Within LAK with a full core hole on r²SCAN geometries, an O atom (of a hydroxyl; neighbours Zn at 2.03 Å (which has 4 O), In at 2.19 Å (5 O), Zn at 2.42 Å (5 O); H at 0.977 Å; 0.98 Å from the defect) at interstitial H (charge +1; as a hydroxyl; nearest metals Ga at 2.3 Å, Zn at 2.5 Å, Zn at 2.5 Å, In at 2.6 Å and Zn at 2.7 Å) in InGaZnO$_4$ in the amorphous phase (remark: such values missed their lab check; a learned potential made the glass) is found to have a shift of the onset of the O K-edge absorption (relative to the same atom without the defect) of 2.37 eV and a shift of the centroid of the O K-edge absorption (relative to the same atom without the defect) of 0.79 eV.